Crystal & Symmetry & Case & Method & Remark & Result \\
\hline
electron-impact ion-pair formation from gas-phase NbO(NH2) giving Nb(NH2)⁺ and O⁻ & - & - & PBE0-D3(BJ)//ωB97X-D3(BJ) & not checked against measurements & reaction threshold energy from thermochemistry at 0 K 12.31 eV \\
scandium trialuminide & Pm-3m & interstitial iodine (I_i) diffusion, at rest I takes a site of Al and pushes that atom out & RPBE on rescaled r2SCAN geometries & not checked against measurements; the small cell strains the interstitial, raising its energy; the small cell strains the saddle, raising its energy & migration barrier for 3D diffusion without ZPE correction 1.19 eV; 3D diffusion barrier with r2SCAN zero-point correction 1.19 eV \\
m-hafnium(IV) oxide & - & carbon-on-oxygen substitution, on the O site with 4 Hf neighbours at a mean 2.20 Å, net spin 1 μB at charge +1 and 0 μB at charge 0, in a metastable form at charge +1 & DD-r2SCAN + one-dimensional multiphonon theory with HSE06 coupling & one charge is never the lowest (negative U); other routes probably dominate; depends on where the coupling is taken; such values missed their lab check badly, and real capture can be far faster & direct multiphonon-emission cross section for conduction-band electron capture at 300 K, q = +1 4.4e-22 cm² \\
amorphous In-Zn oxide (In:Zn = 1:3) & - & O atom (bonded to 1 In and 3 Zn; 4.00 Å from the defect) at an O vacancy (charge 0; the missing O was bonded to 2 In and 1 Zn; nearest metals Zn at 1.6 Å, In at 1.9 Å, In at 2.3 Å, Zn at 2.7 Å and Zn at 3.1 Å) & DFT (r2SCAN) & not checked against measurements; a learned potential made the glass; it may ionize in a larger cell; with the core hole its sign may differ & initial-state contribution to the O 1s binding energy shift from the average over O atoms in the defect-free film -0.01 eV; O 1s binding energy shift in the initial-state approximation, relative to the same atom without the defect -0.03 eV \\
clean NiSi(010) surface (indexed in Pnma with b as the shortest axis) & - & Cl atom (in CH3Cl2Si; bonded to Si, and to Ni of the surface) of reacted SiMeCl3 (split into CH3Cl2Si (on Ni and Si) and Cl (on Si)), coverage 0.89 per nm² & PBEsol ΔSCF on r2SCAN+rVV10 geometries & not checked against measurements; the thin slab distorts; the surface is metastable, as it has a lower form; other products may be lower & core-level Cl 2p3/2 binding-energy shift (relative to Cl bonded to Si in gaseous SiMeCl3, after adding the adsorbate-free surface's work function) -2.02 eV \\
Zn-Sn co-doped wurtzite AlN with 4.17% Zn and 4.17% Sn on the cation sites & - & stress-free, one quasi-random Al44Zn2Sn2N48 cell & r2SCAN+rVV10 & - & static dielectric constant perpendicular to c at fixed strain 8.06; static k value along c at fixed strain 9.50 \\
bare Mo(110) & - & Br atom (bonded to 3 Mo of the surface; one of 2 alike) of reacted Br2 (split into 2 × Br (on Mo)), coverage 0.89 per nm² & r2SCAN on r2SCAN+rVV10 geometries & other products may be lower & ground-state Bader charge of Br -0.55 e; Bader charge on core-ionised Br, counting the hole's positive charge -0.07 e; number of electrons gained by the adsorbate on core-hole formation from Bader analysis, which overestimates the charge transfer 0.54 \\
amorphous SiO2 with 4.1 OH per nm² & - & Hf atom (in ClHf; bonded to Cl, and to 3 O of the surface) of the adsorbed product of the step O-H* + (O)2HfCl2* → (O)3HfCl* + HCl (earlier: HfCl4 binds at O-H and loses Cl as HCl, then the grafted group loses Cl as HCl to another O-H), coverage 0.69 per nm² & r2SCAN on r2SCAN+rVV10 geometries & one small patch, and a learned potential made the glass; the surface is metastable, as it has a lower form; the product may have lower forms & ground-state Bader charge of Hf 2.54 e; Bader charge on core-ionised Hf, counting the hole's positive charge 2.67 e; number of electrons gained by the adsorbate on core-hole formation from Bader analysis, which overestimates the charge transfer 0.61 \\